Formula	Space group	Functional	B<sub>0</sub> [GPa]
trigonal TiNbNi<sub>2</sub>Zn<sub>2</sub>	P-3m1	SevenNet-l3i5 (machine-learned potential)	159
orthorhombic TiPtSi<sub>2</sub>	Pmmm	GGA-PBEsol	177
tetragonal HfRu<sub>2</sub>Cu	P4/mmm	GGA-PBEsol	227
tetragonal CuGaSiTe<sub>4</sub>	I-4	PBEsol+D3(BJ)	45
tetragonal WPt<sub>6</sub>Ga	P4/mmm	GGA-PBEsol	270
Pt2Pd2Ni5	C2/m	MACE-MPA-0 (machine-learned potential)	199
rhombohedral CdAlAsTe	R3m	GGA-PBEsol	54
tetragonal Ti<sub>2</sub>Rh<sub>2</sub>In	P4/mbm	MACE-MPA-0 (machine-learned potential)	147